First-principles data

At the HSE06 level, Ga$_2$Al$_3$As$_3$Sb$_2$ in Imm2, orthorhombic shows a calculated minimum direct band gap of 1.416 eV.
At the r2SCAN level, VWCN in R$\bar{3}$m, rhombohedral shows an average volume per atom of 9.7 A^3/atom.
According to PET-OMat-S (machine-learned potential), intermetallic RuRh$_2$In$_2$Ga in I4/mmm, tetragonal has a shear sound speed (polycrystalline) of 2.380 km/s and a θ$_D$^el of 315.5 K.
At the BEEF-vdW level, lead cadmium tin selenide (PbCdSn$_2$Se$_4$) in P2/m, monoclinic ((001)-plane biaxial strain: +0.8%) shows a calculated VBM–CBM gap of 0.00 eV.
According to HISS, Ga$_4$Te$_3$Se$_3$ in P1, triclinic has a calculated minimum direct band gap of 2.462 eV.
According to optB88-vdW, Ba4SeSH4 in Cmmm has a shear sound speed (polycrystalline) of 1.959 km/s and a θ$_D$^el of 225.3 K.
At the PBEsol level, intermetallic MoNi$_4$ in I4/m, tetragonal shows a C33 of 334.4 GPa, a C44 of 144.8 GPa, a Poisson's ratio (Hill) of 0.323, a speed of sound (longitudinal, polycrystalline) of 6.280 km/s, a shear sound speed (polycrystalline) of 3.209 km/s and a θ$_D$^el of 478.2 K.
At the r2SCAN level, lithium gallium fluoride (Li$_2$GaF$_5$) in P4/mmm, tetragonal shows an average volume per atom of 13.5 A^3/atom.